Crystal  Symmetry  Case  Functional  Remark  Result  experimental value
sodium copper trifluoride(100) slab  Pnma  5.6 Å film  HSE06 hybrid DFT  -  largest single-site spin moment (m_max) 0.824 μ_B  -
Mg2LaCo9  C2/m  neutral La-on-Mg antisite defect, 36-atom cell  DFT (PBEsol)  -  average outward movement of the atoms coordinating the defect site 0.075 Å; maximum atomic displacement in the host lattice 0.095 Å  -
Cu4CrFeSi2Se8  Amm2  -  r2SCAN meta-GGA  -  average distance between Cr and its 4 nearest neighbours 2.521 Å  -
Si3CGe2  C222_1  neutral C-on-Si antisite defect (next to 1 C), 24-atom cell  r2SCAN meta-GGA  doubtful: the result may have an error that comes from the set-up or the analysis  average outward movement of the atoms coordinating the defect site -0.282 Å  -
Ag3Pd3Cd2  Fmmm  -  SevenNet-l3i5 (machine-learned potential)  doubtful: the cell and its end members may not have kept one structure  mixing enthalpy with respect to Pm-3m Ag3Cd and Pm-3m Pd3Cd -69.76 meV atom⁻¹  -
W2Mo4C5Si  P3m1  Ga-on-Si substitution, 1 in 4  r2SCAN meta-GGA  -  near-Fermi-level density of states (DOS, window half-width ≈ 0.4 eV) 0.343 states/eV per atom  -
Mo2S3Te  -  W substituting for Mo (next to 4 S and 2 Te) in a sheet, 1 in 12  r2SCAN meta-GGA  -  unit cell dimension a 3.275 Å; length of lattice vector b 5.637 Å; separation of the outermost nuclei along the surface normal 3.479 Å; ⟨d⟩ from the doped site to its 6 NNs 2.507 Å; ΔA_atom/A_atom 0.023 %  -
BaCa3Sr2Fe2O12  P-4  -  vdW-DF  doubtful  near-Fermi-level density of states (DOS, window half-width ≈ 0.4 eV) 0.376 states/eV per atom; spin polarization near EF -49.60 %  -
TaFeTe2  P3m1  nanosheet, 1 layer  r²SCAN+D3(BJ)  -  near-Fermi-level density of states (DOS, window half-width ≈ 0.2 eV) 0.204 states/eV per atom; spin polarization near EF -99.35 %; largest single-site spin moment (m_max) 1.491 μ_B  -
ordered Hf0.625Ti0.375C  P1  -  r2SCAN meta-GGA  -  unit cell dimension a 3.208 Å; length of lattice vector b 3.208 Å; cell length c 20.95 Å  -
CuMnBiSe3(010) slab  P2_1/m  7.8 Å film  DFT (PBEsol)  not the ground state  ionization potential (IP) 4.78 eV  -
SnGeSi2O8  P2/m  neutral Ge vacancy, 48-atom cell  r²SCAN+rVV10  -  calculated largest spacing between adjacent energy levels near the Fermi level 2.915 eV; calculated electronic gap between occupied and empty levels 0.000 eV  -
Hf2PdCu2(100) slab  P4/mbm  6.8 Å film  r²SCAN+D3(BJ)-ATM  -  workfunction 3.83 eV  -
CuIn  I4/m  neutral native In interstitial, 24-atom cell  r2SCAN meta-GGA  -  maximum atomic displacement in the host lattice 2.132 Å  -
CaCoCuGe2  I-4m2  neutral Ge-on-Co antisite defect, 25-atom cell, from the pure elements  HSE06 hybrid DFT  doubtful: it includes the strain energy of another functional's geometry  E_f 0.37 eV  -
Cd2HgZn2Se5  R3m  (11-20) surface, 8.3 Å film  r2SCAN meta-GGA  -  ionization potential (IP) 5.91 eV  -
Sr2Pd2Ga(100) slab  C2/c  9.8 Å film  WC  doubtful: it includes the strain energy of another functional's geometry  E_surf 0.92 J/m2  -
nickel monosilicide  Pmmn  Al-on-Ni substitution, 1 in 16  r2SCAN meta-GGA  -  energy of substitution 2.46 eV  -
Pb3Sn3S4Se2  P3m1  neutral Pb-on-Se antisite defect (next to 6 Sn), 36-atom cell  B1WC  doubtful  net μ_spin per cell 0.500 μ_B; largest single-site spin moment (m_max) 0.048 μ_B  -
L12 Pt3In  -  Mo-on-In substitution, 1 in 8  vdW-DF3-opt1  -  near-Fermi-level density of states (DOS, window half-width ≈ 0.4 eV) 0.607 states/eV per atom  -
Co7Ge3Si  P3m1  Sb-on-Ge substitution (8-fold site), 16.7% Sb  EV93  doubtful  net μ_spin per cell 7.03 μ_B  -
SrCa2Zn3  P4/mmm  (110) surface, 10.4 Å film  r2SCAN meta-GGA  -  calculated bandgap energy 0.00 eV  -
Sr2AsPF2  Pm  -  PBEsol+D3(BJ)  doubtful: it includes the strain energy of another functional's geometry  mixing enthalpy with respect to Cmcm SrAsF and Cmcm SrPF 9.126 meV atom⁻¹  -
caesium hexachloroosmate(110) slab  Fm-3m  10.8 Å film  MACE-MPA-0 (machine-learned potential)  -  E_surf 0.11 J/m2  -
ordered InP0.5As0.5  P3m1  neutral P vacancy defect, 36-atom cell, from the pure elements  SevenNet-0+D3(BJ) (machine-learned potential)  -  E_f 1.55 eV  -
ordered Sn0.125Ge0.875  C2/m  neutral Ge vacancy defect (site 2 of 5), 32-atom cell  DFT (PBEsol)  -  near-Fermi-level density of states (DOS, window half-width ≈ 0.4 eV) 0.196 states/eV per atom  -
Bi3InTe6(110) slab  Cmc2_1  9.6 Å film  DFT-LDA  doubtful: it includes the strain energy of another functional's geometry  E_surf 0.18 J/m2  -
cesium manganese chloride  R3m  -  HSE06 hybrid DFT  -  calculated largest spacing between adjacent energy levels near the Fermi level 4.817 eV; calculated electronic gap between occupied and empty levels 4.817 eV; largest single-site spin moment (m_max) 4.535 μ_B  -
CdZnO2  Pna21  (100) surface, 11.8 Å film  HSE06 hybrid DFT  -  E_surf 0.85 J/m2  -
BaSr5TiO8  Immm  far pair  MACE-MPA-0 (machine-learned potential)  -  binding energy Eb of the defect pair (negative for attraction) -0.040 eV  -
PdNiF6  R-3  -  HSE06 hybrid DFT  -  unit cell dimension a 5.019 Å; cell length c 13.49 Å; ρ_calc 4.725 g/cm3; average nearest-neighbor distance ⟨dNN⟩ 1.917 Å; shortest interatomic distance d_min 1.905 Å  a = 4.93, c = 13.7 Å (LiSbF6 type)
Ta5Nb2MoC8  Pm  -  HISS  -  calculated bandgap energy 0.00 eV  -